Simulation summary

YRh2Al2 (I4/mmm); DFT (PBEsol); bulk modulus B: 131 GPa
SrMgPd2Hg (I-4m2), in the SrMgPd2Zn lattice; HSE06 hybrid DFT; bulk modulus B: 86 GPa
ordered SnS0.2Te0.8 (R3m); SevenNet-l3i5 (machine-learned potential); bulk modulus B: 34 GPa
CuMgAlSe3 (Cm); SG4; bulk modulus B: 63 GPa
K2ThF6 (P-62m); PET-OMat-S (machine-learned potential); bulk modulus B: 43 GPa
YLuBi2 (P4/mmm); PET-OMat-S (machine-learned potential); bulk modulus B: 53 GPa
YCuS2 (P3m1); SevenNet-l3i5 (machine-learned potential); bulk modulus B: 76 GPa
TaNi5 (F-43m); SevenNet-l3i5 (machine-learned potential); bulk modulus B: 200 GPa